Cr substituting for Sb (site 3 of 3) in SbTe (space group P-3m1) (1 in 18) was studied in r2SCAN+D3(BJ) (remark: doubtful), where its substitution energy equals 1.0 eV.

An Au_Hg center in Li2HgSnTe4 (space group I-42m, no. 121) (1 in 4) was studied in PBEsol, where its substitution energy equals 0.9 eV.

Within MACE-MPA-0 (machine-learned potential), In substituting for Cd (next to 1 S and 3 Se) in Mg2Cd2S3Se (space group P3m1) (1 in 8) is found to have a substitution energy of 0.3 eV.

A Br_Se center in MgZnSeTe (space group R3m, no. 160) (1 in 16) was studied in r2SCAN (remark: doubtful), where its substitution energy equals 1.7 eV.

A Pb_Na center (next to 4 As, 5 Na and 3 Tl) in Na2TlAs (space group P21/m, no. 11) (1 in 24) was studied in r2SCAN, where its substitution energy equals 1.2 eV.

A Sn_Al center in YSc2Al (space group P4mm, no. 99) (1 in 8) was studied in PBEsol, where its substitution energy equals -0.6 eV.

Ta substituting for Pt in B20 PtAl (space group P213) (1 in 32) was studied in r2SCAN+rVV10, where its substitution energy equals 3.5 eV.

Within N12, a Sr_Ca center in CaAg2Sn (space group Pmmn, no. 59) (1 in 8) (remark: doubtful: it includes the strain energy of another functional's geometry) is found to have a substitution energy of 0.4 eV.